DFT results

At the rSCAN level, tetragonal Fe2Ge2PdPt [P4mm] (remark: doubtful: it includes the strain energy of another functional's geometry) shows a formation enthalpy of -0.17 eV per atom.
According to DFT-r2SCAN, tetragonal Co4CuRhTi2 [P4/mmm] (periodic 1/1 multilayer) (remark: doubtful) has a net magnetic moment μ of 0.45 μ_B/atom.
At the SevenNet-l3i5 (machine-learned potential) level, cubic Ba2NbO6Ru [Fm-3m] shows an isotropic shear modulus μ (Hill approximation) of 71.47 GPa, a Young's modulus (Voigt–Reuss–Hill average) of 187.4 GPa, an elastic tensor component C11 of 276.7 GPa, an elastic tensor component C12 of 110.0 GPa, an elastic tensor component C44 of 64.50 GPa and a maximum phonon frequency at Γ (simulation cell) of 687.5 cm-1.
According to DFT-PBEsol, trigonal Mn6O [P-31m] has a ρ of 8.357 g/cc, an avg. NN distance rNN of 1.922 Å, an a of 4.495 Å, a unit-cell parameter c of 3.924 Å and a mean shortest distance from Mn to any other atom of 1.922 Å.
According to DFT-PBEsol, trigonal AmI6La [P-3] (periodic 2/2 multilayer) (remark: doubtful) has a DOS near EF (about ±0.4 eV) of 1.105 states/eV per atom and a degree of spin polarisation around EF of 81.64 %.
At the DFT-r2SCAN level, trigonal Ag2AsBiSr2 [P3m1] (remark: doubtful) shows a formation enthalpy of -0.79 eV per atom.
According to RPA@r2SCAN, trigonal AsBr2MoPW [P3m1] (periodic 1/1 multilayer) has a formation enthalpy of -0.17 eV per atom.
At the SevenNet-l3i5+D3(BJ) (machine-learned potential) level, CdSiAsP [P-4] (2 + 2 superlattice) shows an isotropic shear modulus μ (Hill approximation) of 22.49 GPa, a Young's modulus (Voigt–Reuss–Hill average) of 60.83 GPa, a Poisson's ratio from the Hill-averaged bulk and shear moduli of 0.352, a polycrystalline longitudinal sound velocity of 4.639 km/s, a transverse acoustic velocity vT in polycrystalline form of 2.216 km/s and a Debye temperature from elastic constants of 263.5 K.
According to HSE12s, orthorhombic IrNi3 [Imm2] (remark: doubtful: the cells may be in different spin or electronic states, so their differences needn't come from the stated change) has a net magnetic moment μ of 0.66 μ_B/atom.
At the PET-OMAD-S (machine-learned potential) level, tetragonal P2ScZr3 [I4mm] shows a formation enthalpy of -1.13 eV per atom.
At the DFT-HSE06 level, orthorhombic MnNNi [P2_12_12] (periodic 2/2 multilayer) (remark: doubtful) shows a largest single-site spin moment (m_max) of 3.236 μ_B.
At the PBEsol+DMFT level, hexagonal C2MoTa [P-6m2] (periodic 1/1 multilayer) shows a theoretical band gap of 0.00 eV.
According to DFT-PBEsol, Cr2Mn3Al [P4/mmm] has a DOS near EF (about ±0.4 eV) of 0.888 states/eV per atom.
According to DFT-r2SCAN, rhombohedral BaFeLa2 [R3m] has a DOS near EF (about ±0.4 eV) of 1.243 states/eV per atom.
At the DFT-PBEsol level, Ge4SPoTe2 [Fmm2] shows a theoretical band gap of 0.00 eV.
According to DFT-PBEsol, orthorhombic CoCuF4 [Cmmm] (periodic 1/1 multilayer) has a DOS near EF (about ±0.4 eV) of 0.741 states/eV per atom, a degree of spin polarisation around EF of -88.65 % and a largest single-site spin moment (m_max) of 2.820 μ_B.